Computed values

crystal & symmetry & case & theory & remark & result \\
\hline
Li4NbFe3O12 & P2 & neutral Fe vacancy (site 3 of 3), 40-atom cell & DFT (PBEsol) & not the ground state & net spin moment of the cell 10 μB; largest spin moment on one atom 2.096 μB \\
AlGaTa4C2 & P-6m2 & substitutional B on the C site, site fraction 1/8 & HSE06 hybrid DFT & doubtful: it includes the strain energy of another functional's geometry & substitution energy 0.04 eV \\
half-Heusler PtTiGe & - & - & SevenNet-0 (machine-learned potential) & - & bulk modulus 141 GPa \\
Al3GaHf2 & R-3m & neutral antisite Al on the Hf sublattice, 24-atom simulation cell & r2SCAN meta-GGA & - & mean outward shift of the defect site's first shell of neighbours 0.007 Å; largest shift of a host atom 0.071 Å \\
CuCo & R-3m & - & r2SCAN meta-GGA & - & energy of formation 0.06 eV per atom \\
CrZrGe & P-62m & - & HSE06 hybrid DFT & - & net moment 0.75 μB per atom \\
TiGaCr3Se8 & R3m & neutral antisite Ti on the Cr sublattice, 26-atom simulation cell & r2SCAN meta-GGA & - & theoretical widest gap near the Fermi level 0.208 eV; theoretical gap between filled and empty levels 0.000 eV \\
corundum-type Ti2O3 & R-3c & - & HISS & - & density of states within about 0.4 eV of the Fermi level 0.017 states/eV per atom \\